Task: estimate the r2SCAN meta-GGA result for Cs2Na3O4Tl (space group P2_1/c).
Answer: Cs 5p electron count per atom (filled states) 5.9, mean energy of the filled cesium 5p states measured from the valence band edge -7.92 eV, Tl 6s electron count per atom (filled states) 1.0, mean energy of the filled thallium 6s states measured from the valence band edge -5.04 eV, Tl 6p electron count per atom (filled states) 0.9 and mean energy of the filled thallium 6p states measured from the valence band edge -1.80 eV

Task: estimate the r2SCAN meta-GGA result for Ni2Sn2Zr (space group P4/nmm).
Answer: Sn 5p electron count per atom (filled states) 3.0 and mean energy of the filled tin 5p states measured from the Fermi level -3.68 eV

Task: estimate the r2SCAN meta-GGA result for Al5Ba2Ca3Sn (space group P-6m2).
Answer: Sn 5p electron count per atom (filled states) 4.2 and mean energy of the filled tin 5p states measured from the Fermi level -1.32 eV

Q: What does r2SCAN meta-GGA give for AuGaV2 (space group P4/nmm)?
A: The Ga 4p electron count per atom (filled states) is 2.5 and the mean energy of the filled gallium 4p states measured from the Fermi level is -3.09 eV.

Q: What does r2SCAN meta-GGA give for ordered NaHg0.5Cd0.5F4 (space group P-1)?
A: The Hg 5d electron count per atom (filled states) is 9.4, the mean energy of the filled mercury 5d states measured from the Fermi level is -5.45 eV, the Cd 4d electron count per atom (filled states) is 9.8, the mean energy of the filled cadmium 4d states measured from the Fermi level is -5.85 eV, the F 2p electron count per atom (filled states) is 5.6 and the mean energy of the filled fluorine 2p states measured from the Fermi level is -2.20 eV.

Q: What does r2SCAN meta-GGA give for La5AuSn2 (space group Pbam)?
A: The La 5d electron count per atom (filled states) is 2.1, the mean energy of the filled lanthanum 5d states measured from the Fermi level is -1.56 eV, the La 4f electron count per atom (filled states) is 0.1, the mean energy of the filled lanthanum 4f states measured from the Fermi level is -1.34 eV, the Au 5d electron count per atom (filled states) is 9.4 and the mean energy of the filled gold 5d states measured from the Fermi level is -5.20 eV.

Q: What does r2SCAN meta-GGA give for GaMnV2 (space group Immm)?
A: The Ga 4p electron count per atom (filled states) is 2.7 and the mean energy of the filled gallium 4p states measured from the Fermi level is -2.95 eV.

Task: estimate the r2SCAN meta-GGA result for ScTa2O6 (space group P321).
Answer: Sc 3d electron count per atom (filled states) 1.2, mean energy of the filled scandium 3d states measured from the Fermi level -6.55 eV, Ta 5d electron count per atom (filled states) 2.5, mean energy of the filled tantalum 5d states measured from the Fermi level -6.85 eV, O 2p electron count per atom (filled states) 4.9 and mean energy of the filled oxygen 2p states measured from the Fermi level -6.37 eV

Task: estimate the r2SCAN+rVV10 result for C6H17Cl2N3O5Pt (space group P-1).
Answer: N 2p electron count per atom (filled states) 3.9, mean energy of the filled nitrogen 2p states measured from the valence band edge -5.87 eV, H 1s electron count per atom (filled states) 0.6, mean energy of the filled hydrogen 1s states measured from the valence band edge -5.56 eV, Pt 5d electron count per atom (filled states) 7.9 and mean energy of the filled platinum 5d states measured from the valence band edge -3.52 eV

Q: What does r2SCAN+rVV10 give for B2Rb2Se7 (space group C2/c)?
A: The Rb 4p electron count per atom (filled states) is 6.0, the mean energy of the filled rubidium 4p states measured from the valence band edge is -10.46 eV, the B 2p electron count per atom (filled states) is 2.4, the Se 4p electron count per atom (filled states) is 4.3 and the mean energy of the filled selenium 4p states measured from the valence band edge is -2.49 eV.

Task: estimate the r2SCAN+U result for Cs2NpO2(SO4)2 (space group P21/c).
Answer: Cs 5p electron count per atom (filled states) 6.0, mean energy of the filled cesium 5p states measured from the valence band edge -5.69 eV, Np 6d electron count per atom (filled states) 1.7, mean energy of the filled neptunium 6d states measured from the valence band edge -3.89 eV, Np 5f electron count per atom (filled states) 3.7 and mean energy of the filled neptunium 5f states measured from the valence band edge -1.58 eV

Task: estimate the r2SCAN meta-GGA result for Ga2O8Si2Sr feldspar.
Answer: Ga 4s electron count per atom (filled states) 0.5, mean energy of the filled gallium 4s states measured from the valence band edge -6.10 eV, Ga 4p electron count per atom (filled states) 0.8, mean energy of the filled gallium 4p states measured from the valence band edge -3.49 eV, Si 3p electron count per atom (filled states) 0.9 and mean energy of the filled silicon 3p states measured from the valence band edge -3.58 eV

Task: estimate the r2SCAN meta-GGA result for CoMoTa2 (space group P4/mmm).
Answer: Ta 5d electron count per atom (filled states) 4.0, mean energy of the filled tantalum 5d states measured from the Fermi level -2.51 eV, Mo 4d electron count per atom (filled states) 5.4, mean energy of the filled molybdenum 4d states measured from the Fermi level -2.27 eV, Co 3d electron count per atom (filled states) 7.7 and mean energy of the filled cobalt 3d states measured from the Fermi level -2.64 eV

Q: What does r2SCAN meta-GGA give for AmCdHg2 (space group Fm-3m)?
A: The Cd 4d electron count per atom (filled states) is 10 and the mean energy of the filled cadmium 4d states measured from the Fermi level is -9.11 eV.

Q: What does r2SCAN meta-GGA give for AlCu2Se4Sr (space group I-42m)?
A: The Cu 3d electron count per atom (filled states) is 9.7, the mean energy of the filled copper 3d states measured from the Fermi level is -2.17 eV, the Al 3p electron count per atom (filled states) is 1.7, the Se 4p electron count per atom (filled states) is 4.9 and the mean energy of the filled selenium 4p states measured from the Fermi level is -3.00 eV.

Task: estimate the r2SCAN meta-GGA result for RhZn3 (space group Pm-3m).
Answer: Rh 4d electron count per atom (filled states) 8.9, mean energy of the filled rhodium 4d states measured from the Fermi level -2.63 eV, Zn 3d electron count per atom (filled states) 10 and mean energy of the filled zinc 3d states measured from the Fermi level -7.83 eV